Simulation summary

Crystal  Symmetry  System  Method  Energy relative to the unstrained structure [meV atom⁻¹]  Mean in-plane stress (negative in compression) [GPa]
BaAg2Se2  I4/mmm  +2% biaxial strain in the (001) plane  PBE  4.429  1.440